transition-state theory on r²SCAN+rVV10 run on amorphous Si₃N₄ with 4.3×10¹⁴ cm⁻² NH₂ and 4.3×10¹⁴ cm⁻² NH, reaction C4H7O2* + H2 → nPrCOOH + H* at a full inhibitor layer of butanoic acid (bound by nPrCOOH + NH2* → C4H7O2* + NH3; 4.3 per nm²), 1.16 nm² cell, gas at 10 Pa (remark: this method missed its lab check on layers' densities and losses; its edge-sharing tetrahedra may be unusually reactive; one patch of a glass that a learned potential made; the loss may only thin the layer; the slab has a lower form) finished: log10 of the site-normalized net reaction rate in s⁻¹ at 150 °C, with competing channels neglected = -19.7, log10 of the site-normalized net reaction rate in s⁻¹ at 250 °C, with competing channels neglected = -15.5, log10 of the site-normalized net reaction rate in s⁻¹ at 350 °C, with competing channels neglected = -12.7, log10 of the site-normalized net reaction rate in s⁻¹ at 450 °C, with competing channels neglected = -10.6